CaAuAs in P63/mmc / r²SCAN+rVV10 / incompressibility: 72 GPa
AlTiN in No. 160 / DFT-r2SCAN / mass density: 3.89 g/cm3 / decomposition energy (negative if stable): 181 meV atom⁻¹ / crystal binding energy relative to isolated atoms: 5.58 eV per atom / DOS(E<sub>F</sub>): 0.33 per eV per atom